First-principles data

1. SrAgAl₂Si (Imm2), (100) surface, 4.2 Å slab: r²SCAN work function 3.44 eV
2. CuMn₄GaSe₈ (I4̄m2), neutral Ga-on-Mn antisite defect, supercell of 28 atoms: r²SCAN density of states within about 0.4 eV of the Fermi level 0.335 states/eV per atom, spin polarisation near the Fermi level 92.89 %, net spin moment of the cell 27.97 μB, largest spin moment on one atom 4.102 μB
3. ordered In₀.₅Al₀.₅As₀.₂₅Sb₀.₇₅ (P4̄m2), neutral As-on-Sb antisite defect (next to 4 In), supercell size: 32 atoms, reference: pure elements: SCAN+rVV10 (remark: doubtful: it includes the strain energy of another functional's geometry) formation energy -0.25 eV
4. CsCO₃ (R3̄c): B3LYP (remark: doubtful: a missing or small moment may come from starting with too little spin, or none) computed widest gap near the Fermi level 5.739 eV